First-principles data

Rb2Sc6Te9 (space group P-62m) by r²SCAN+rVV10 → density 4.82 g/cm³, energy above competing phases 19 meV/atom, cohesive energy 4.35 eV/atom, states at Fermi level 0.41 per eV per atom
CrV₃Ti₂B₂C₄ (space group Amm2, orthorhombic) by r2SCAN → density 5.51 g/cm³, energy above competing phases 48 meV/atom, cohesive energy 6.52 eV/atom, states at Fermi level 0.38 per eV per atom
LiGe₃P₃ (space group P4/m, tetragonal) by r²SCAN+rVV10 → density 3.32 g/cm³, energy above competing phases 55 meV/atom, cohesive energy 3.65 eV/atom
Mo₂ZnO₄ (space group F4̄3m, cubic), nonmagnetic calculation by r2SCAN → density 6.84 g/cm³, cohesive energy 5.21 eV/atom
Mo₅Hf₃Si₄ (space group Pm, monoclinic) by r2SCAN → density 9.76 g/cm³, cohesive energy 6.09 eV/atom, states at Fermi level 0.531 per eV per atom
CuNaRbP (space group Pmmn, orthorhombic) by r2SCAN → density 3.41 g/cm³, energy above competing phases 79 meV/atom, cohesive energy 2.63 eV/atom
Pd₂SeBr₂ (space group I4̄m2, tetragonal) by r2SCAN → density 5.89 g/cm³, energy above competing phases -5 meV/atom, cohesive energy 3.10 eV/atom
AlLi₂Cs₃As₂Te (space group Cmme, orthorhombic) by r²SCAN+rVV10 → density 4.35 g/cm³, energy above competing phases 16 meV/atom, cohesive energy 2.94 eV/atom
Ti₄Al₂N₃ (space group P3̄m1, trigonal) by r2SCAN → density 4.44 g/cm³, energy above competing phases 60 meV/atom, cohesive energy 5.90 eV/atom, states at Fermi level 0.40 per eV per atom
GaPt₂Ge₃ (space group Pn3̄m, cubic) by r2SCAN → density 10.51 g/cm³, energy above competing phases 19 meV/atom, cohesive energy 4.70 eV/atom, states at Fermi level 0.32 per eV per atom
GaCsTeS (space group Cc, monoclinic) by r2SCAN → density 4.03 g/cm³, energy above competing phases 33 meV/atom, cohesive energy 3.23 eV/atom
Li₃SbO₆H₆Cl₂ (space group P321, trigonal) by r²SCAN+rVV10 → density 2.61 g/cm³, energy above competing phases 46 meV/atom, cohesive energy 3.81 eV/atom